HfSiO4 (I41md)
functional: GGA-PBE
ρ_calc: 7.137 g/cm3
⟨dNN⟩: 1.820 angstrom
a-axis length: 6.471 angstrom
unit cell dimension c: 6.014 angstrom
⟨d⟩ from the Hf site to its 6 NNs: 2.075 angstrom
experiment: HfSiO4 (tetragonal, I41/amd): density = 7 g/cm³ (298 K)

Ta3NbSe10 (Pm)
functional: GGA-PBEsol
ρ_calc: 6.144 g/cm3
⟨dNN⟩: 2.473 angstrom
a-axis length: 5.001 angstrom
lattice parameter b: 5.034 angstrom
unit cell dimension c: 15.31 angstrom
lattice parameter β (conventional cell): 90.49 deg